crystal  space group  functional  remark  ΔHf [eV atom⁻¹]
TaRbF3  Pm-3m  r2SCAN+D3(BJ)  doubtful: the cells may be in different spin or electronic states, so their differences needn't come from the stated change  -2.02
AgPdN2  P63/mmc  MACE-MPA-0 (machine-learned potential)  -  1.00
Sr2SCl2  R-3m  PET-OMat-S+D3(BJ) (machine-learned potential)  -  -2.56
Pt4Nb  I4/m  MS1  -  -0.58
CsRbK2OI2  I4mm  PBEsol  -  -1.45
CuNa2AsTe4  I-42m  WC  -  -0.17
CdPb3Se3Te  R3m  SCAN+rVV10  doubtful: it includes the strain energy of another functional's geometry  -0.50
ZnMg6S2Se5  R3m  PBEsol  -  -1.18
Ga2Ag2SeSTe2  C2  r2SCAN+SOC  -  -0.44
SrPt3Ga2  P6/mmm  PET-OMAD-S (machine-learned potential)  -  -0.86
Al4NbTi3  C2  LDA  doubtful: it includes the strain energy of another functional's geometry  -0.31
ZnBa2F6  P-3m1  r2SCAN+D3(BJ)-ATM  -  -3.70
half-Heusler HfPtPb  F-43m  rSCAN  -  -0.79
CuZn2Ga  P4/mmm  r²SCAN  -  0.02
La4O4TeS  Cmmm  PBEsol  -  -3.11
ZnMg3S2Te2  R3m  LDA  doubtful: it includes the strain energy of another functional's geometry  -0.97